PBEsol on rescaled r2SCAN geometries run on TiSi2 [Cmcm], free-standing 1.07 nm thick (001) film, 6 atomic layers, 300 K, current along [1-10] (remark: not checked against measurements) finished: ballistic conductance per width = 4.12 G₀/nm, ballistic conductance per cross-sectional area = 0.300 ×10¹⁵ S/m², ratio to the bulk's ballistic conductance per area = 1.19, ratio to the bulk's conductivity (at the same constant relaxation time) = 1.33
r²SCAN run on tetragonal Al₃Hf [I4/mmm], free-standing (001) slab, 2.88 nm thick,, D022 structure, 13 atomic layers, both faces Al-terminated, 300 K, current along [110] (remark: not checked against measurements) finished: ballistic conductance per width (Fermi level shifted by -0.2 eV) = 14.5 G₀/nm, ballistic conductance per width (Fermi level shifted by -0.1 eV) = 14.2 G₀/nm, ballistic conductance per width (Fermi level shifted by +0.1 eV) = 14.3 G₀/nm, ballistic conductance per width (Fermi level shifted by +0.2 eV) = 14.6 G₀/nm
r²SCAN run on TaSi2 [P6222], free-standing 0.87 nm thick (0001) film, 4 atomic layers, 300 K, current along [11-20] (remark: not checked against measurements) finished: ballistic conductance per width = 6.08 G₀/nm, ballistic conductance per cross-sectional area = 0.539 ×10¹⁵ S/m², ratio to the bulk's ballistic conductance per area = 1.44, ratio to the bulk's conductivity (at the same constant relaxation time) = 1.20
RPBE on rescaled r2SCAN geometries run on orthorhombic NiSi [Pnma], free-standing (100) slab, 1.28 nm thick,, 20 atomic layers, both faces Si-terminated and cut 0.87 Å above the next Ni layer, with 5.4 O atoms/nm² adsorbed in an ordered layer on the top face, 300 K, current along [001] (remark: not checked against measurements) finished: ballistic conductance per width (Fermi level shifted by -0.2 eV) = 5.32 G₀/nm, ballistic conductance per width (Fermi level shifted by -0.1 eV) = 5.08 G₀/nm, ballistic conductance per width (Fermi level shifted by +0.1 eV) = 4.81 G₀/nm, ballistic conductance per width (Fermi level shifted by +0.2 eV) = 5.04 G₀/nm
r²SCAN run on tetragonal NbAs [I4₁md], free-standing (100) slab, 0.69 nm thick,, 4 atomic layers, 300 K, current along [010] (remark: not checked against measurements; magnetic here, unlike the bulk, perhaps spuriously; functionals differ widely on its moments; another spin state competes) finished: ballistic conductance per width = 3.73 G₀/nm, ballistic conductance per cross-sectional area = 0.417 ×10¹⁵ S/m², ratio to the bulk's ballistic conductance per area = 8.26, ratio to the bulk's conductivity (at the same constant relaxation time) = 4.64, share of the ballistic conductance in the majority spin channel = 39 %
RPBE on rescaled r2SCAN geometries run on tetragonal Ta₂Si [I4/mcm], free-standing (110) slab, 1.16 nm thick,, 11 atomic layers, both faces Ta-terminated and cut 0.75 Å above the next Si layer, 300 K, current along [001] (remark: not checked against measurements) finished: ballistic conductance per width (Fermi level shifted by -0.2 eV) = 8.86 G₀/nm, ballistic conductance per width (Fermi level shifted by -0.1 eV) = 9.77 G₀/nm, ballistic conductance per width (Fermi level shifted by +0.1 eV) = 9.81 G₀/nm, ballistic conductance per width (Fermi level shifted by +0.2 eV) = 9.12 G₀/nm
r²SCAN run on cubic OsSi [Pm3̄m], free-standing (111) slab, 1.78 nm thick,, 21 atomic layers, both faces Si-terminated, 300 K, current along [10-1] (remark: not checked against measurements) finished: ballistic conductance per width (Fermi level shifted by -0.2 eV) = 12.1 G₀/nm, ballistic conductance per width (Fermi level shifted by -0.1 eV) = 11.9 G₀/nm, ballistic conductance per width (Fermi level shifted by +0.1 eV) = 9.54 G₀/nm, ballistic conductance per width (Fermi level shifted by +0.2 eV) = 8.33 G₀/nm
PBEsol on rescaled r2SCAN geometries run on hexagonal Ti [P6₃/mmc], free-standing (101̄0) slab, 0.51 nm thick,, 4 atomic layers, both faces Ti-terminated and cut 0.85 Å above the next layer, 300 K, current along [1-210] (remark: not checked against measurements; a lower magnetic state may have been missed; functionals differ widely on its moments) finished: ballistic conductance per width (Fermi level shifted by -0.2 eV) = 6.71 G₀/nm, ballistic conductance per width (Fermi level shifted by -0.1 eV) = 7.00 G₀/nm, ballistic conductance per width (Fermi level shifted by +0.1 eV) = 7.46 G₀/nm, ballistic conductance per width (Fermi level shifted by +0.2 eV) = 8.68 G₀/nm
PBEsol on rescaled r2SCAN geometries run on cubic HfN [Fm3̄m], free-standing (111) slab, 2.99 nm thick,, 23 atomic layers, both faces Hf-terminated, 300 K, current along [1-21] (remark: not checked against measurements; a slightly lower magnetic state may exist) finished: ballistic conductance per width (Fermi level shifted by -0.2 eV) = 26.0 G₀/nm, ballistic conductance per width (Fermi level shifted by -0.1 eV) = 26.8 G₀/nm, ballistic conductance per width (Fermi level shifted by +0.1 eV) = 27.3 G₀/nm, ballistic conductance per width (Fermi level shifted by +0.2 eV) = 28.1 G₀/nm
PBEsol on rescaled r2SCAN geometries run on cubic TaC [Fm3̄m], free-standing (110) slab, 1.11 nm thick,, 7 atomic layers, 300 K, current along [1-10] (remark: not checked against measurements) finished: ballistic conductance per width = 8.99 G₀/nm, ballistic conductance per cross-sectional area = 0.633 ×10¹⁵ S/m², ratio to the bulk's ballistic conductance per area = 0.585, ratio to the bulk's conductivity (at the same constant relaxation time) = 0.293
PBEsol + non-self-consistent spin-orbit coupling on rescaled r2SCAN geometries run on orthorhombic PdSi [Pnma], free-standing (001) slab, 0.61 nm thick,, 8 atomic layers, both faces Si-terminated and cut 0.73 Å above the next Pd layer, 300 K, current along [100] (remark: not checked against measurements) finished: ballistic conductance per width (Fermi level shifted by -0.2 eV) = 3.12 G₀/nm, ballistic conductance per width (Fermi level shifted by -0.1 eV) = 2.77 G₀/nm, ballistic conductance per width (Fermi level shifted by +0.1 eV) = 3.78 G₀/nm, ballistic conductance per width (Fermi level shifted by +0.2 eV) = 3.74 G₀/nm